Relaxed structures from a DFT study of interstitial H near the interface of HfO2/SiO2 on Si0.75Ge0.25(001) strained to Si

They can include metastable forms and reference structures, such as a clean host or a free molecule. Learned potentials proposed many of the starting structures, and made any amorphous part.

A periodic cell (Ge22H5Hf33O130Si100, charge -1), relaxed in r2SCAN:
290
Lattice="10.8885 0 0 0 10.8885 0 1.0626 -0.3853 38.1647" pbc="T T T"
O 2.843 2.768 0.055
O 8.313 8.136 0.105
Si 4.047 3.868 0.224
Si 9.475 9.276 0.205
Si 1.596 1.753 0.331
Si 1.998 7.065 0.303
Si 4.068 9.393 0.283
Si 7.205 6.987 0.405
Si 7.501 1.807 0.495
Si 9.141 3.575 0.489
Ge 2.828 0.062 1.544
Si 0.243 8.146 1.504
Si 8.514 0.054 1.639
Si 5.674 2.781 1.609
Si 3.069 5.51 1.64
Ge 5.589 8.187 1.632
Ge 8.303 5.396 1.734
Ge 0.07 2.762 1.765
Si 4.293 1.385 2.941
Ge 1.56 4.215 3.003
Si 9.807 6.797 2.965
Si 1.52 9.529 2.976
Ge 7.021 9.618 2.975
Si 6.916 4.096 3.136
Si 4.335 6.81 3.111
Si 9.769 1.298 3.176
Si 5.615 0.051 4.372
Ge 2.933 2.74 4.367
Si 8.347 2.72 4.429
Si 0.202 5.516 4.435
Si 2.914 8.205 4.372
Ge 8.403 8.164 4.355
Si 0.26 -0.037 4.476
Si 5.648 5.474 4.514
Si 1.589 1.373 5.817
Si 6.976 1.375 5.758
Si 4.259 4.111 5.794
Si 9.74 4.101 5.781
Si 7.037 6.832 5.824
Si 1.566 6.859 5.758
Si 9.742 9.527 5.781
Si 4.285 9.564 5.766
Ge 8.358 0.013 7.144
Si 2.977 0.057 7.178
Si 0.218 2.749 7.172
Ge 5.603 2.711 7.154
Ge 2.892 5.478 7.166
Si 8.41 5.476 7.168
Si 5.655 8.208 7.157
Ge 11.073 8.156 7.176
Si 9.743 1.381 8.534
Ge 6.998 4.121 8.533
Si 4.31 6.832 8.524
Ge 1.574 9.579 8.549
Si 4.267 1.401 8.618
Si 1.574 4.081 8.579
Si 9.722 6.804 8.597
Si 7.01 9.538 8.562
Si 5.679 0.027 9.921
Si 11.061 0.031 9.926
Si 11.092 5.44 9.931
Si 5.657 5.516 9.901
Ge 8.35 2.699 9.958
Si 3.052 2.897 9.987
Ge 2.957 8.172 9.96
Si 8.375 8.2 9.951
Si 1.601 1.444 11.101
Si 9.709 4.113 11.283
Si 1.522 6.814 11.321
Si 6.996 6.843 11.282
Si 4.368 9.567 11.29
Si 7.002 1.31 11.397
Si 9.71 9.565 11.355
Si 4.542 4.349 11.607
Ge 2.949 0.113 12.502
Ge 11.064 2.648 12.531
H 5.471 5.24 12.578
Ge 8.335 5.463 12.688
Si 2.905 5.577 12.729
Ge 5.666 8.185 12.745
Si 11.085 8.189 12.685
Si 8.342 -0.031 12.802
Si 5.7 2.661 12.802
Ge 1.546 4.062 13.892
Si 1.651 9.592 13.88
Si 4.295 1.298 14.089
Si 9.774 1.322 14.066
Si 9.744 6.832 14.078
Si 7.002 4.08 14.162
Si 4.212 6.909 14.192
Ge 7.022 9.515 14.348
Si 2.646 2.491 15.222
Si 10.918 5.199 15.249
Si 0.548 0.175 15.293
Si 8.724 2.974 15.336
Si 5.833 5.738 15.423
Si 3.257 8.758 15.369
Si 5.046 10.4 15.427
Si 8.239 7.817 15.612
O 1.572 1.37 15.756
O 9.831 4.094 15.862
O 7.048 6.738 15.889
H 0.803 5.827 16.345
O 3.072 3.291 16.579
O 8.191 2.182 16.678
O 11.176 10.25 16.711
H 5.294 -0.049 16.833
O 2.458 8.64 16.844
O 5.122 5.386 16.863
O 8.879 8.056 17.125
Si 1.257 9.359 17.676
Si 2.599 3.37 18.115
O 6.48 3.538 18.082
Si 7.866 2.705 18.165
O 1.074 3.962 18.248
O 10.03 5.901 18.183
Si 5.314 4.643 18.266
Si 9.772 7.491 18.355
O 11.196 8.255 18.394
O 9.227 3.453 18.689
O 2.688 1.896 18.756
O 3.83 4.209 18.799
Si 10.506 4.476 18.806
O 1.938 10.255 18.85
O 7.459 1.486 19.129
O 5.938 5.574 19.448
Si 2.056 0.75 19.677
O 8.991 7.728 19.799
O 0.558 1.282 20.055
O 6.665 10.061 20.148
Si 7.531 0.537 20.412
O 10.734 4.722 20.387
O 9.123 0.239 20.619
O 2.914 0.561 21.036
Si 6.375 5.177 20.955
Si 10.387 1.024 21.217
O 7.821 4.527 21.247
Si 9.187 7.977 21.387
Hf 5.993 8.782 21.462
O 5.275 4.144 21.594
O 6.367 6.645 21.674
O 7.067 1.202 21.806
O 3.242 5.746 21.825
O 10.349 8.944 21.766
Hf 9.712 4.453 21.976
O 10.022 2.404 22.07
O 4.141 8.219 22.057
O 9.318 6.568 22.248
O 7.843 8.551 22.219
O 2.839 3.131 22.326
Si 3.88 4.352 22.347
O 1.54 7.686 22.314
O 11.05 0.272 22.497
Si 3.003 7.171 22.533
O 5.392 10.257 22.733
Hf 3.134 1.02 22.938
O 11.281 4.801 23.308
Hf 0.685 9.224 23.288
Hf 7.571 6.615 23.487
O 2.579 9.943 23.453
Hf 6.569 0.834 23.688
O 4.891 1.939 23.738
O 1.584 1.802 23.899
O 3.832 4.584 24.007
O 6.458 4.988 23.981
Hf 10.427 1.529 24.114
O 8.849 4.849 24.117
O 8.4 1.965 24.17
O 3.334 7.19 24.209
O 5.87 7.594 24.207
Hf 1.837 3.816 24.331
Hf 4.433 9.176 24.28
O 11.451 7.817 24.823
Hf 10.419 6.02 24.888
O 8.716 7.437 24.945
O 10.625 10.589 24.893
O 6.212 10.131 25.049
Hf 5.029 5.905 25.144
O 3.709 0.321 25.221
Hf 7.495 3.591 25.17
O 10.99 3.058 25.419
O 1.368 5.467 25.626
O 6.569 1.655 25.703
Hf 4.531 2.182 25.873
O 2.708 2.998 26.059
O 5.578 3.994 26.094
Hf 2.147 7.302 26.168
O 3.706 8.757 26.187
O 6.689 6.257 26.485
O 3.749 6.007 26.667
O 8.594 9.755 26.68
O 9.78 5.983 26.765
Hf 6.81 -0.257 26.911
Hf 8.288 7.57 26.939
Hf 10.513 10.405 26.947
O 1.447 0.76 27.006
O 1.272 9.106 27.027
O 7.987 3.742 27.064
Hf 3.013 10.458 27.061
O 9.916 1.437 27.192
Hf 0.931 2.7 27.314
O 4.682 0.878 27.511
O 6.482 8.805 27.713
Hf 6.501 4.9 28.05
O 1.937 6.891 28.229
O 9.964 7.932 28.176
O 7.257 1.12 28.347
O 10.381 3.9 28.356
Hf 8.869 2.481 28.535
O 2.231 3.778 28.476
O 4.895 3.659 28.618
Hf 3.371 5.457 28.653
O 8.014 6.158 28.706
Hf 9.947 5.84 28.907
O 5.215 6.376 29.005
O 2.763 9.707 29.026
O 10.61 10.32 29.031
Hf 0.824 8.497 29.136
Hf 5.589 1.867 29.361
O 0.915 1.853 29.502
Hf 5.754 8.316 29.545
O 7.291 3.455 29.559
O 5.402 10.475 29.819
O 3.718 1.494 30.049
O 11.06 6.921 30.268
O 9.27 1.867 30.428
Hf 2.347 2.956 30.357
O 2.893 5.098 30.537
O 7.372 8.193 30.52
Hf 10.89 0.476 30.742
Hf 3.598 10.35 30.679
O 9.528 4.654 30.887
O 4.392 8.457 31.042
O 0.906 9.346 31.043
O 5.839 2.493 31.391
Hf 7.919 3.231 31.552
O 1.936 0.841 31.754
O 1.042 3.672 31.807
Si 10.563 4.489 32.108
Si 7.7 8.389 32.091
O 3.489 3.364 32.225
O 7.06 4.917 32.219
Hf 11.154 7.855 32.303
O 9.869 0.08 32.43
O 2.381 7.197 32.413
O 9.16 7.825 32.351
O 7.453 9.936 32.464
Hf 2.501 5.168 32.619
Si 4.821 2.586 32.669
O 7.792 1.688 32.774
O 11.222 5.798 32.775
O 6.487 7.576 32.904
O 3.198 9.822 32.852
O 4.251 1.098 33.026
Si 8.396 0.231 33.078
Si 2.736 0.461 33.145
O 4.711 5.928 33.09
Hf 4.041 7.936 33.119
O 9.736 3.573 33.202
Si 6.362 5.922 33.24
O 5.432 3.305 33.997
O 11.181 8.715 34.084
O 1.911 0.768 34.459
O 2.429 5.179 34.576
O 7.173 5.824 34.649
O 8.248 0.051 34.698
Si 9.962 3.421 34.87
O 3.401 7.59 34.968
O 11.492 2.872 35.192
O 8.766 2.494 35.397
O 9.624 4.904 35.401
O 9.244 7.458 35.379
O 3.473 2.533 35.459
Si 5.101 2.787 35.53
Si 10.742 8.129 35.52
Si 1.942 1.952 35.583
Si 8.476 6.05 35.613
Si 2.424 6.429 35.604
Si 7.789 1.225 35.714
O 6.176 1.549 35.654
O 11.802 6.958 35.86
O 5.438 3.785 36.771
O 10.809 9.202 36.763
O 1.849 1.265 37.041
O 2.83 5.861 37.069
O 7.864 5.975 37.109
O 8.118 0.765 37.212
H 5.78 9.578 37.236
H 10.69 3.615 37.326
O 4.019 7.908 37.961

A periodic cell (Ge22H5Hf33O130Si100, charge -1), relaxed in r2SCAN:
290
Lattice="10.8885 0 0 0 10.8885 0 1.0626 -0.3853 38.1647" pbc="T T T"
O 2.837 2.764 0.059
O 8.306 8.13 0.109
Si 4.041 3.862 0.227
Si 9.469 9.268 0.206
Si 1.591 1.747 0.332
Si 1.993 7.057 0.302
Si 4.064 9.385 0.283
Si 7.2 6.979 0.407
Si 7.497 1.799 0.492
Si 9.137 3.567 0.488
Ge 2.823 0.055 1.544
Si 0.237 8.137 1.502
Si 8.506 0.047 1.64
Si 5.67 2.772 1.604
Si 3.062 5.503 1.643
Ge 5.583 8.179 1.634
Ge 8.298 5.387 1.734
Ge 0.064 2.753 1.767
Si 4.292 1.377 2.938
Ge 1.551 4.208 3.005
Si 9.803 6.787 2.965
Si 1.513 9.521 2.972
Ge 7.015 9.609 2.978
Si 6.907 4.087 3.132
Si 4.329 6.804 3.114
Si 9.761 1.29 3.177
Si 5.609 0.044 4.375
Ge 2.933 2.735 4.361
Si 8.335 2.71 4.426
Si 0.194 5.507 4.441
Si 2.904 8.199 4.373
Ge 8.398 8.153 4.355
Si 5.643 5.466 4.514
Si 0.253 10.84 4.472
Si 1.589 1.365 5.801
Si 6.971 1.365 5.762
Si 4.252 4.106 5.795
Si 9.718 4.094 5.779
Si 7.033 6.821 5.825
Si 1.559 6.853 5.763
Si 9.737 9.516 5.78
Si 4.278 9.553 5.767
Ge 8.358 0.001 7.144
Si 0.204 2.731 7.142
Si 2.961 0.043 7.174
Ge 5.608 2.718 7.152
Ge 2.903 5.49 7.172
Si 8.391 5.461 7.182
Ge 11.061 8.145 7.182
Si 5.649 8.194 7.152
Si 9.753 1.371 8.521
Si 1.519 4.108 8.536
Si 4.286 1.374 8.597
Ge 6.989 4.107 8.567
Si 4.324 6.831 8.551
Si 9.707 6.794 8.607
Si 7.001 9.522 8.551
Ge 1.567 9.564 8.553
Si 5.687 0.004 9.924
Si 11.035 -0.002 9.919
Si 2.908 2.798 9.89
Ge 8.364 2.675 9.954
Si 11.077 5.44 9.959
Si 5.614 5.462 9.962
Ge 2.959 8.174 9.968
Si 8.344 8.177 9.955
Si 1.554 1.387 11.147
Si 9.681 4.111 11.301
Si 4.218 4.156 11.33
Si 1.535 6.814 11.335
Si 6.974 6.818 11.31
Si 4.359 9.576 11.303
Si 7.029 1.275 11.374
Si 9.692 9.535 11.362
H 6.743 3.861 11.504
Ge 3.014 0.175 12.545
Ge 11.054 2.662 12.548
Si 5.87 2.958 12.523
Si 2.93 5.548 12.712
Ge 8.346 5.497 12.735
Si 11.105 8.203 12.695
Si 8.336 -0.051 12.813
Ge 5.673 8.197 12.754
Ge 1.559 4.059 13.905
Si 1.672 9.628 13.861
Si 4.413 1.444 14.042
Si 9.762 1.323 14.068
Si 9.759 6.872 14.105
Si 7.004 4.132 14.216
Si 4.227 6.908 14.186
Ge 7.009 9.533 14.369
Si 2.683 2.477 15.216
Si 10.926 5.213 15.248
Si 0.559 0.19 15.294
Si 8.719 2.979 15.339
Si 3.265 8.78 15.347
Si 5.022 10.466 15.386
Si 5.84 5.771 15.463
Si 8.241 7.851 15.633
O 1.578 1.385 15.761
O 9.834 4.099 15.844
O 7.045 6.779 15.925
H 0.814 5.814 16.355
O 3.081 3.298 16.577
O 8.195 2.188 16.683
O 11.187 10.253 16.705
H 5.286 -0.052 16.811
O 2.47 8.646 16.824
O 5.106 5.427 16.89
O 8.886 8.086 17.145
Si 1.272 9.363 17.666
Si 2.6 3.373 18.109
O 6.476 3.553 18.069
Si 7.862 2.72 18.165
O 1.072 3.965 18.246
O 10.035 5.912 18.179
Si 5.307 4.653 18.275
Si 9.786 7.504 18.36
O 11.215 8.258 18.39
O 9.222 3.471 18.687
O 2.688 1.9 18.752
O 3.825 4.212 18.805
Si 10.508 4.486 18.803
O 1.953 10.256 18.843
O 7.456 1.507 19.138
O 5.938 5.574 19.461
Si 2.062 0.751 19.671
O 9.008 7.733 19.806
O 0.562 1.276 20.05
O 6.668 10.071 20.15
Si 7.532 0.548 20.415
O 10.734 4.731 20.385
O 9.124 0.248 20.619
O 2.918 0.565 21.034
Si 6.377 5.178 20.965
Si 10.392 1.027 21.215
O 7.824 4.531 21.256
Si 9.193 7.981 21.394
Hf 5.997 8.788 21.46
O 5.278 4.144 21.603
O 6.369 6.648 21.681
O 7.07 1.21 21.81
O 3.246 5.75 21.827
O 10.351 8.951 21.775
Hf 9.718 4.458 21.976
O 10.029 2.408 22.068
O 4.146 8.223 22.061
O 7.845 8.554 22.219
O 2.839 3.135 22.328
Si 3.88 4.355 22.35
O 9.324 6.573 22.255
O 1.544 7.691 22.316
O 11.056 0.278 22.496
Si 3.007 7.176 22.535
O 5.397 10.26 22.734
Hf 3.135 1.024 22.934
O 11.285 4.804 23.31
Hf 0.69 9.229 23.291
Hf 7.573 6.617 23.49
O 2.585 9.948 23.454
Hf 6.572 0.838 23.69
O 4.892 1.941 23.739
O 1.588 1.805 23.902
O 3.833 4.587 24.011
O 6.461 4.99 23.985
Hf 10.43 1.533 24.112
O 8.852 4.852 24.12
O 8.403 1.968 24.172
O 3.337 7.192 24.211
O 5.873 7.596 24.213
Hf 1.839 3.818 24.333
Hf 4.437 9.178 24.282
O 11.455 7.82 24.825
Hf 10.421 6.024 24.889
O 8.718 7.44 24.949
O 10.628 10.593 24.893
Hf 5.032 5.908 25.147
O 6.216 10.133 25.051
O 3.713 0.322 25.227
Hf 7.498 3.593 25.173
O 10.992 3.06 25.42
O 1.37 5.47 25.628
O 6.571 1.658 25.704
Hf 4.532 2.183 25.875
O 2.71 3.001 26.062
O 5.581 3.996 26.097
Hf 2.149 7.305 26.17
O 3.708 8.759 26.19
O 6.691 6.258 26.489
O 3.75 6.008 26.67
O 8.597 9.757 26.683
O 9.782 5.984 26.767
Hf 6.813 -0.256 26.913
Hf 8.29 7.572 26.941
Hf 10.516 10.408 26.947
O 1.449 0.761 27.009
O 1.274 9.107 27.03
O 7.989 3.743 27.067
Hf 3.015 10.46 27.064
O 9.918 1.439 27.195
Hf 0.932 2.701 27.315
O 4.684 0.881 27.514
O 6.483 8.807 27.715
Hf 6.502 4.901 28.052
O 1.938 6.891 28.232
O 9.965 7.932 28.18
O 7.259 1.12 28.35
O 10.383 3.9 28.359
Hf 8.87 2.482 28.537
O 2.231 3.778 28.479
O 4.895 3.66 28.621
Hf 3.372 5.457 28.654
O 8.016 6.157 28.709
Hf 9.948 5.841 28.909
O 5.216 6.377 29.008
O 2.764 9.707 29.029
O 10.612 10.32 29.032
Hf 0.825 8.497 29.138
Hf 5.589 1.867 29.362
O 0.915 1.853 29.505
Hf 5.754 8.316 29.546
O 7.291 3.454 29.562
O 5.403 10.475 29.822
O 3.718 1.494 30.052
O 11.061 6.921 30.271
O 9.27 1.867 30.431
Hf 2.347 2.956 30.358
O 2.894 5.098 30.539
O 7.371 8.189 30.521
Hf 10.89 0.475 30.743
Hf 3.6 10.351 30.681
O 9.527 4.653 30.889
O 4.393 8.457 31.045
O 0.905 9.346 31.046
O 5.838 2.493 31.394
Hf 7.918 3.23 31.553
O 1.936 0.84 31.756
O 1.041 3.672 31.808
Si 10.562 4.488 32.111
Si 7.698 8.387 32.092
O 3.488 3.363 32.227
O 7.059 4.916 32.221
Hf 11.152 7.854 32.304
O 9.868 0.078 32.431
O 2.379 7.196 32.415
O 9.159 7.824 32.353
O 7.451 9.935 32.462
Hf 2.499 5.167 32.619
Si 4.82 2.585 32.671
O 7.791 1.686 32.776
O 11.221 5.797 32.778
O 6.486 7.575 32.907
O 3.197 9.821 32.855
O 4.25 1.097 33.03
Si 8.394 0.229 33.076
Si 2.735 0.46 33.146
O 4.71 5.927 33.091
Hf 4.039 7.934 33.12
O 9.736 3.571 33.204
Si 6.36 5.921 33.241
O 5.429 3.304 34
O 11.179 8.711 34.087
O 1.909 0.765 34.46
O 2.428 5.175 34.577
O 8.244 0.046 34.697
O 7.171 5.821 34.651
Si 9.96 3.417 34.872
O 3.4 7.586 34.97
O 11.49 2.868 35.195
O 8.765 2.488 35.399
O 9.621 4.898 35.405
O 9.242 7.453 35.383
O 3.471 2.529 35.463
Si 5.098 2.784 35.532
Si 10.739 8.124 35.521
Si 1.939 1.948 35.584
Si 8.473 6.045 35.614
Si 2.423 6.425 35.604
Si 7.787 1.22 35.712
O 6.175 1.546 35.656
O 11.801 6.954 35.864
O 5.433 3.781 36.775
O 10.805 9.196 36.766
O 1.845 1.259 37.042
O 2.829 5.853 37.068
O 7.858 5.969 37.111
O 8.116 0.755 37.21
H 5.777 9.57 37.236
H 10.69 3.608 37.327
O 4.014 7.901 37.962

A periodic cell (Ge22H5Hf33O130Si100, charge -1), relaxed in r2SCAN:
290
Lattice="10.8885 0 0 0 10.8885 0 1.0626 -0.3853 38.1647" pbc="T T T"
O 2.837 2.767 0.054
O 8.308 8.136 0.106
Si 4.042 3.865 0.224
Si 9.47 9.275 0.205
Si 1.59 1.753 0.331
Si 1.994 7.065 0.302
Si 4.063 9.393 0.285
Si 7.2 6.987 0.406
Si 7.495 1.808 0.494
Si 9.135 3.577 0.49
Ge 2.821 0.061 1.547
Si 0.237 8.144 1.503
Si 8.507 0.055 1.635
Si 5.667 2.78 1.609
Si 3.067 5.509 1.637
Ge 5.584 8.188 1.633
Ge 8.296 5.396 1.738
Ge 0.064 2.762 1.765
Si 4.288 1.383 2.944
Ge 1.559 4.215 2.999
Si 9.802 6.797 2.968
Si 1.512 9.527 2.976
Ge 7.016 9.622 2.974
Si 6.904 4.097 3.136
Si 4.332 6.808 3.111
Si 9.759 1.298 3.174
Si 5.609 0.051 4.377
Ge 2.927 2.742 4.368
Si 8.333 2.716 4.426
Si 0.203 5.513 4.432
Si 2.906 8.199 4.369
Ge 8.397 8.169 4.355
Si 0.248 -0.038 4.474
Si 5.643 5.477 4.521
Si 1.581 1.368 5.809
Si 6.966 1.377 5.767
Si 4.254 4.109 5.799
Si 9.731 4.099 5.763
Si 7.038 6.838 5.827
Si 1.563 6.857 5.763
Si 9.735 9.527 5.786
Si 4.279 9.55 5.759
Si 2.974 0.046 7.16
Ge 8.346 0.008 7.153
Ge 5.609 2.73 7.167
Si 11.077 2.734 7.153
Ge 2.896 5.484 7.177
Si 8.422 5.48 7.155
Si 5.649 8.206 7.164
Ge 11.068 8.156 7.181
Si 9.729 1.377 8.544
Si 1.498 4.114 8.546
Ge 7.016 4.148 8.532
Si 4.304 6.845 8.548
Ge 1.571 9.58 8.547
Si 4.278 1.377 8.596
Si 9.718 6.806 8.606
Si 6.995 9.539 8.58
Si 5.678 0.04 9.946
Si 11.029 -0.004 9.922
Si 2.884 2.778 9.865
Si 5.644 5.507 9.912
Ge 8.343 2.712 9.958
Si 11.088 5.465 9.965
Ge 2.946 8.179 9.97
Si 8.355 8.186 9.955
H 5.445 2.838 10.31
Si 1.542 1.388 11.146
Si 4.51 3.888 11.178
Si 9.706 4.108 11.294
Si 6.978 6.831 11.299
Si 4.377 9.555 11.296
Si 6.976 1.363 11.407
Si 1.59 6.777 11.36
Si 9.702 9.53 11.368
Ge 2.974 0.111 12.525
Ge 11.065 2.661 12.565
Si 3.085 5.457 12.603
Ge 8.327 5.463 12.703
Si 11.109 8.165 12.69
Si 8.338 -0.026 12.783
Ge 5.671 8.176 12.769
Si 5.688 2.698 12.867
Ge 1.615 4.087 13.852
Si 1.656 9.591 13.888
Si 4.298 1.306 14.137
Si 9.767 1.308 14.067
Si 9.751 6.831 14.088
Si 7.003 4.101 14.215
Si 4.204 6.868 14.171
Ge 7.04 9.52 14.347
Si 2.633 2.5 15.232
Si 10.961 5.197 15.221
Si 0.548 0.178 15.303
Si 8.748 2.972 15.337
Si 3.261 8.732 15.361
Si 5.054 10.373 15.431
Si 5.836 5.771 15.451
Si 8.251 7.83 15.623
O 1.552 1.388 15.77
O 9.879 4.078 15.832
O 7.05 6.767 15.922
H 0.83 5.819 16.331
O 3.059 3.309 16.584
O 8.206 2.197 16.683
O 11.188 10.244 16.718
H 5.296 -0.103 16.847
O 2.465 8.623 16.84
O 5.113 5.413 16.882
O 8.898 8.078 17.131
Si 1.273 9.354 17.678
Si 2.6 3.377 18.123
O 6.483 3.551 18.072
Si 7.87 2.72 18.167
O 10.037 5.91 18.173
O 1.076 3.97 18.264
Si 5.315 4.652 18.274
Si 9.785 7.501 18.359
O 11.213 8.258 18.408
O 9.228 3.471 18.693
O 2.69 1.901 18.758
O 3.834 4.21 18.808
Si 10.509 4.491 18.811
O 1.964 10.254 18.843
O 7.461 1.502 19.133
O 5.942 5.577 19.458
Si 2.065 0.748 19.675
O 8.999 7.729 19.802
O 0.562 1.268 20.05
O 6.665 10.071 20.148
Si 7.531 0.547 20.413
O 10.73 4.744 20.39
O 9.123 0.246 20.621
O 2.919 0.563 21.038
Si 6.377 5.181 20.964
Si 10.392 1.025 21.215
O 7.822 4.531 21.256
Si 9.191 7.981 21.39
Hf 5.995 8.789 21.46
O 5.277 4.147 21.6
O 6.369 6.65 21.68
O 7.067 1.212 21.806
O 3.244 5.75 21.827
O 10.351 8.949 21.768
Hf 9.715 4.458 21.98
O 10.031 2.409 22.065
O 4.145 8.223 22.059
O 7.845 8.557 22.217
O 2.84 3.135 22.328
Si 3.88 4.355 22.35
O 9.321 6.574 22.253
O 1.544 7.69 22.314
O 11.053 0.276 22.498
Si 3.006 7.176 22.534
O 5.395 10.262 22.734
Hf 3.136 1.024 22.939
O 11.284 4.805 23.311
Hf 0.688 9.228 23.289
Hf 7.572 6.62 23.491
O 2.582 9.947 23.454
Hf 6.572 0.84 23.688
O 4.893 1.944 23.74
O 1.586 1.806 23.901
O 3.833 4.588 24.01
O 6.461 4.993 23.984
Hf 10.429 1.532 24.114
O 8.851 4.854 24.119
O 8.402 1.97 24.168
O 3.336 7.193 24.21
O 5.872 7.599 24.212
Hf 1.838 3.819 24.333
Hf 4.436 9.18 24.281
O 11.454 7.821 24.824
Hf 10.42 6.025 24.89
O 8.718 7.442 24.949
O 10.626 10.593 24.893
O 6.215 10.136 25.049
Hf 5.031 5.909 25.146
O 3.711 0.325 25.223
Hf 7.497 3.595 25.172
O 10.991 3.062 25.419
O 1.37 5.471 25.629
O 6.572 1.66 25.703
Hf 4.533 2.185 25.875
O 2.71 3.001 26.061
O 5.58 3.998 26.095
Hf 2.149 7.306 26.169
O 3.708 8.761 26.188
O 6.691 6.26 26.487
O 3.75 6.01 26.669
O 8.595 9.759 26.682
O 9.781 5.986 26.767
Hf 6.811 -0.254 26.913
Hf 8.289 7.574 26.941
Hf 10.514 10.408 26.947
O 1.448 0.763 27.007
O 1.273 9.109 27.029
O 7.989 3.745 27.066
Hf 3.014 10.462 27.062
O 9.916 1.44 27.193
Hf 0.932 2.703 27.315
O 4.685 0.881 27.512
O 6.481 8.809 27.714
Hf 6.502 4.903 28.052
O 1.939 6.894 28.231
O 9.965 7.935 28.178
O 7.259 1.122 28.348
O 10.383 3.902 28.358
Hf 8.87 2.484 28.536
O 2.231 3.781 28.477
O 4.895 3.661 28.618
Hf 3.372 5.46 28.653
O 8.015 6.16 28.708
Hf 9.947 5.843 28.909
O 5.216 6.379 29.007
O 2.763 9.71 29.027
O 10.611 10.323 29.031
Hf 0.825 8.5 29.137
Hf 5.589 1.869 29.362
O 0.915 1.855 29.502
Hf 5.754 8.319 29.545
O 7.291 3.457 29.561
O 5.403 10.478 29.821
O 3.718 1.497 30.049
O 11.061 6.923 30.269
O 9.271 1.87 30.43
Hf 2.346 2.958 30.357
O 2.894 5.1 30.538
O 7.371 8.194 30.52
Hf 10.89 0.478 30.742
Hf 3.599 10.354 30.68
O 9.528 4.656 30.887
O 4.392 8.46 31.043
O 0.905 9.348 31.044
O 5.838 2.496 31.392
Hf 7.919 3.232 31.553
O 1.936 0.844 31.753
O 1.041 3.674 31.807
Si 10.563 4.491 32.108
Si 7.699 8.389 32.09
O 3.488 3.366 32.225
O 7.059 4.919 32.219
Hf 11.153 7.856 32.303
O 9.868 0.082 32.431
O 2.379 7.199 32.413
O 9.159 7.825 32.351
O 7.452 9.937 32.463
Hf 2.5 5.17 32.619
Si 4.82 2.588 32.669
O 7.79 1.689 32.774
O 11.221 5.799 32.776
O 6.486 7.578 32.903
O 3.196 9.824 32.853
O 4.25 1.1 33.027
Si 8.395 0.232 33.077
Si 2.735 0.463 33.145
O 4.71 5.93 33.089
Hf 4.039 7.938 33.119
O 9.734 3.574 33.201
Si 6.36 5.924 33.24
O 5.429 3.308 33.998
O 11.178 8.716 34.085
O 1.908 0.769 34.458
O 2.427 5.18 34.575
O 8.246 0.052 34.698
O 7.17 5.826 34.65
Si 9.959 3.422 34.87
O 3.398 7.591 34.967
O 11.489 2.873 35.191
O 8.763 2.495 35.396
O 9.621 4.905 35.4
O 9.241 7.459 35.38
O 3.469 2.533 35.459
Si 5.097 2.787 35.53
Si 10.738 8.13 35.52
Si 1.938 1.952 35.582
Si 8.472 6.05 35.613
Si 2.421 6.43 35.603
Si 7.786 1.226 35.712
O 6.172 1.549 35.651
O 11.799 6.958 35.86
O 5.435 3.784 36.772
O 10.806 9.202 36.763
O 1.844 1.264 37.04
O 2.827 5.861 37.068
O 7.861 5.974 37.11
O 8.112 0.767 37.211
H 5.774 9.581 37.238
H 10.682 3.621 37.327
O 4.013 7.909 37.961
